DFT results

| Crystal | Symmetry | Case | Method | Remark | Result | expt. |
|---|---|---|---|---|---|---|
| carbon dioxide phase I | - | under uniaxial strain of -1.5% in the [110] direction | HSE06+D3 | - | effective mass of electrons 0.71 m_e | - |
| Co₂PtTiGe | Amm2 | at 6 GPa | DFT (PBEsol) | - | average volume per atom 14.4 Å^3/atom | - |
| rock-salt gallium(II) telluride | Fm3̄m | under uniaxial strain of +1% in the [110] direction | DFT (PBEsol) | - | DOS within ~0.2 eV of E_F 0.388 states/eV per atom; average band velocity magnitude at E_F 11.71 10⁵ m/s; strain energy 0.260 meV/atom; axial stress under uniaxial loading (tensile positive) 0.463 GPa | - |
| Sc₂SbS | R3̄m | in the Sc₂BiS lattice | r2SCAN+SOC | - | DOS within ~0.2 eV of E_F 0.472 states/eV per atom | - |
| C₆H₅FN₂S₂ | P2₁/c | - | DFT-LDA | - | calculated direct gap E_g,dir 2.596 eV | - |
| ordered HfTiHgAl₀.₅Ga₀.₅ | Pmm2 | - | MS-B86bl | doubtful: it includes the strain energy of another functional's geometry | E_f -0.31 eV per atom | - |
| KAlSe₂ | I4/mcm | +2.4% biaxial strain parallel to (001) | HSE06 hybrid DFT | - | calculated E_gap 3.84 eV | - |
| Ta2Nb2Ir5 | Immm | - | HSE06 hybrid DFT | - | calculated E_gap 0.00 eV | - |
| Co₃Mo₂Al | P4/mmm | in the Ti₃Mo₂Al lattice | r2SCAN meta-GGA | - | incompressibility 58 GPa | - |
| UNiCu4 | F-43m | - | HSE06 hybrid DFT | - | E_f 0.12 eV per atom | - |
| GaAl₂B₂P₄N | Imm2 | - | DFT (PBEsol) | - | E_f -0.33 eV per atom | - |
| GeSb4STe6 | P-3m1 | - | LDA (VWN) | doubtful: the gap is so narrow that the bands may be inverted | effective mass of electrons 0.14 m_e | - |
| ordered GaScSe₁.₅Te₁.₅ | P2/m | - | HSE06+D3(BJ) | - | average volume per atom 25.0 Å^3/atom | - |
| Nb₅Mo₃ | P4/mmm | at 5 GPa | DFT (PBEsol) | - | average volume per atom 16.2 Å^3/atom | - |
| Mn₃N | P6̄m2 | - | PBEsol+SOC | - | calculated E_gap 0.00 eV | - |
| InAl4Sb5 | Imm2 | - | DFT (PBEsol) | - | average volume per atom 30.0 Å^3/atom | - |
| SiO2 | P6322 | - | HSE06 hybrid DFT | - | effective mass of electrons 0.58 m_e | SiO2 (amorphous): electron mass = 0.5 m_e (film, tunnelling effective mass, thermally grown thin oxide, Fowler-Nordheim tunnelling) |
| C₁₈H₁₉I₂FeN₆O₃S₂ | Cc | - | r2SCAN+rVV10 | - | average volume per atom 11.5 Å^3/atom | - |
| Sn2HfSe5S | Cm | on the lattice of Sn2PtSe5S | DFT-LDA | doubtful: the gap is so narrow that the bands may be crossed or inverted | calculated E_gap 0.03 eV | - |
| Ca2GaTaO6 | I4/m | - | DFT (PBEsol) | - | calculated density 6.153 g/cm^3; average nearest-neighbour interatomic distance 2.058 angstrom; unit-cell edge length a 5.421 angstrom; length of lattice vector c 7.838 angstrom; average Ca-site bond length (12 nearest neighbors) 2.746 angstrom | - |
| K₂TiWN₄ | I4̄ | - | HSE06 hybrid DFT | - | incompressibility 60 GPa | - |
| Fe₇TlN₂ | P4/mmm | - | PET-OMat-S (machine-learned potential) | - | elastic modulus C44 36.05 GPa; Voigt-Reuss-Hill Poisson ratio ν_VRH 0.343; aggregate compressional wave velocity V_P 4.839 km s⁻¹; speed of sound (shear waves, polycrystal) 2.365 km s⁻¹; Debye temperature from elastic constants 350.6 K | - |
| monoclinic benzene (C₆H₆) | - | +3% (001) biaxial strain, out-of-plane dimension fixed | DD-PBE0 | - | calculated E_gap 7.25 eV | - |
| ordered Ge₀.₅Si₃.₅C | Imm2 | in the SnSi₇C₂ lattice | DFT (PBEsol) | - | DOS within ~0.2 eV of E_F 0.236 states/eV per atom | - |